- P-AlCTi3: DFT (r2SCAN) electronic DOS in a window of about ±0.2 eV centered on the Fermi energy 0.568 states/eV per atom
- CoPtSi4 [R-3m]: DFT (LDA) electronic DOS in a window of about ±0.2 eV centered on the Fermi energy 0.201 states/eV per atom
- A15 Nb3Pt: WC electronic DOS in a window of about ±0.2 eV centered on the Fermi energy 1.228 states/eV per atom
- O6PbRu2Sr [I-42m]: DFT (PBE) electronic DOS in a window of about ±0.2 eV centered on the Fermi energy 0.490 states/eV per atom, electron spin polarization in an energy window around EF -33.00 %, maximum local spin moment 1.230 Bohr magnetons